scalar-relativistic r²SCAN run on isolated neutral Ru–Lu atom pair, lowest electronic state found, head-on collision, vs. center-of-mass energy (remark: not checked against measurements) finished: distance of closest approach (at 1 eV) = 1.693 Å, distance of closest approach (at 3 eV) = 1.636 Å, distance of closest approach (at 10 eV) = 1.516 Å, distance of closest approach (at 30 eV) = 1.355 Å, distance of closest approach (at 100 eV) = 1.136 Å, distance of closest approach (at 300 eV) = 0.927 Å
scalar-relativistic LDA run on an isolated pair of neutral Be and B atoms, lowest electronic state found, head-on collision, by centre-of-mass energy (remark: not checked against measurements) finished: distance of closest approach (at 1 eV) = 1.287 Å, distance of closest approach (at 3 eV) = 1.193 Å, distance of closest approach (at 10 eV) = 0.992 Å, distance of closest approach (at 30 eV) = 0.705 Å, distance of closest approach (at 100 eV) = 0.4434 Å, distance of closest approach (at 300 eV) = 0.2805 Å
scalar-relativistic Hartree-Fock run on an isolated pair of neutral Cr and Zr atoms, lowest electronic state found, head-on collision, by centre-of-mass energy (remark: not checked against measurements) finished: distance of closest approach (at 3000 eV) = 0.4019 Å
scalar-relativistic r²SCAN run on isolated neutral He–Sc atom pair, lowest electronic state found, head-on collision, vs. center-of-mass energy (remark: not checked against measurements) finished: distance of closest approach (at 1 eV) = 1.711 Å, distance of closest approach (at 3 eV) = 1.408 Å, distance of closest approach (at 10 eV) = 1.115 Å, distance of closest approach (at 30 eV) = 0.835 Å, distance of closest approach (at 100 eV) = 0.551 Å, distance of closest approach (at 300 eV) = 0.3665 Å
scalar-relativistic r²SCAN run on isolated neutral La–Hg atom pair, lowest electronic state found, head-on collision, vs. center-of-mass energy (remark: not checked against measurements) finished: distance of closest approach (at 300 eV) = 1.039 Å, distance of closest approach (at 1000 eV) = 0.784 Å, distance of closest approach (at 3000 eV) = 0.577 Å
scalar-relativistic r²SCAN run on isolated neutral V–In atom pair, lowest electronic state found, head-on collision, vs. center-of-mass energy (remark: not checked against measurements) finished: distance of closest approach (at 300 eV) = 0.836 Å, distance of closest approach (at 1000 eV) = 0.606 Å, distance of closest approach (at 3000 eV) = 0.4224 Å
scalar-relativistic LDA run on isolated neutral Au–Bi atom pair, lowest electronic state found, head-on collision, vs. center-of-mass energy (remark: not checked against measurements; lacks spin-orbit coupling, which matters here) finished: distance of closest approach (at 1 eV) = 1.999 Å, distance of closest approach (at 3 eV) = 1.926 Å, distance of closest approach (at 10 eV) = 1.777 Å, distance of closest approach (at 30 eV) = 1.578 Å, distance of closest approach (at 100 eV) = 1.319 Å
scalar-relativistic r²SCAN run on an isolated pair of neutral Cl and Sr atoms, lowest electronic state found, head-on collision, by centre-of-mass energy (remark: not checked against measurements) finished: distance of closest approach (at 1000 eV) = 0.536 Å, distance of closest approach (at 3000 eV) = 0.3619 Å
scalar-relativistic MP2 run on isolated neutral Ar–Xe atom pair, lowest electronic state found, head-on collision, vs. center-of-mass energy (remark: the same calculation in r2SCAN missed its lab check on noble gases' repulsion below 80 eV) finished: distance of closest approach (at 1000 eV) = 0.603 Å, distance of closest approach (at 3000 eV) = 0.4069 Å
scalar-relativistic Hartree-Fock run on isolated neutral Zr–Te atom pair, lowest electronic state found, head-on collision, vs. center-of-mass energy (remark: not checked against measurements) finished: distance of closest approach (at 1 eV) = 2.118 Å, distance of closest approach (at 3 eV) = 2.026 Å, distance of closest approach (at 10 eV) = 1.835 Å, distance of closest approach (at 30 eV) = 1.577 Å, distance of closest approach (at 100 eV) = 1.252 Å, distance of closest approach (at 300 eV) = 0.963 Å
scalar-relativistic ωB97M-V run on system of two uncharged V atoms in free space, lowest electronic state found, head-on collision, vs. center-of-mass energy (remark: not checked against measurements) finished: distance of closest approach (at 1 eV) = 1.490 Å, distance of closest approach (at 3 eV) = 1.395 Å, distance of closest approach (at 10 eV) = 1.258 Å, distance of closest approach (at 30 eV) = 1.092 Å, distance of closest approach (at 100 eV) = 0.879 Å, distance of closest approach (at 300 eV) = 0.689 Å
scalar-relativistic LDA run on isolated neutral Li–Sr atom pair, lowest electronic state found, head-on collision, vs. center-of-mass energy (remark: not checked against measurements) finished: distance of closest approach (at 1 eV) = 2.275 Å, distance of closest approach (at 3 eV) = 1.797 Å, distance of closest approach (at 10 eV) = 1.353 Å, distance of closest approach (at 30 eV) = 1.042 Å, distance of closest approach (at 100 eV) = 0.725 Å, distance of closest approach (at 300 eV) = 0.4978 Å
scalar-relativistic Hartree-Fock run on isolated neutral Cl–Kr atom pair, lowest electronic state found, head-on collision, vs. center-of-mass energy (remark: not checked against measurements) finished: distance of closest approach (at 1 eV) = 2.459 Å, distance of closest approach (at 3 eV) = 2.102 Å, distance of closest approach (at 10 eV) = 1.723 Å, distance of closest approach (at 30 eV) = 1.377 Å, distance of closest approach (at 100 eV) = 1.064 Å, distance of closest approach (at 300 eV) = 0.783 Å
scalar-relativistic LDA run on an isolated pair of neutral Ti and Zn atoms, lowest electronic state found, head-on collision, by centre-of-mass energy (remark: not checked against measurements) finished: distance of closest approach (at 1 eV) = 1.908 Å, distance of closest approach (at 3 eV) = 1.743 Å, distance of closest approach (at 10 eV) = 1.488 Å, distance of closest approach (at 30 eV) = 1.228 Å, distance of closest approach (at 100 eV) = 0.959 Å, distance of closest approach (at 300 eV) = 0.725 Å
scalar-relativistic PBE0 run on an isolated pair of neutral Br and Sb atoms, lowest electronic state found, head-on collision, by centre-of-mass energy (remark: not checked against measurements) finished: distance of closest approach (at 1000 eV) = 0.677 Å, distance of closest approach (at 3000 eV) = 0.4762 Å
scalar-relativistic ωB97M-V run on isolated neutral C–Y atom pair, lowest electronic state found, head-on collision, vs. center-of-mass energy (remark: not checked against measurements) finished: distance of closest approach (at 1 eV) = 1.433 Å, distance of closest approach (at 3 eV) = 1.364 Å, distance of closest approach (at 10 eV) = 1.221 Å, distance of closest approach (at 30 eV) = 1.041 Å, distance of closest approach (at 100 eV) = 0.818 Å, distance of closest approach (at 300 eV) = 0.603 Å